DFT results

Crystal & Case & Theory & Remark & Result \\
\hline
amorphous SiO$_2$ with an areal OH density of 4.1 groups/nm² & reaction O-H* + O-SiH3* → (O)2SiH2* + H2 (later ligand exchange; following O-H* + SiH3(NiPr2) → O-SiH3* + HNiPr2; the grafted Si is bonded to one O of the surface), 1.45 nm² surface cell & rev-vdW-DF2//r2SCAN+rVV10 & r2SCAN+rVV10 missed its lab check on barriers; one patch of a glass that a learned potential made & activation barrier 1.18 eV; reverse barrier (from the adsorbed products) 1.89 eV \\
clean Si(001)-2×1 & reaction C2H4(g) → C2H4* (addition to dangling bonds; one C atom bonds to each site) at neighbouring atoms of two dimers in one row (bare Si and bare Si), 2.36 nm² cell & rev-vdW-DF2//r2SCAN+rVV10 & r2SCAN+rVV10 missed its lab check on barriers; a state with two lone dangling bonds may have a lower, spin-polarized form & activation barrier (from the adsorbed state) 0.14 eV; transition-state energy (relative to the separated reactants) -0.58 eV; reverse barrier 1.25 eV \\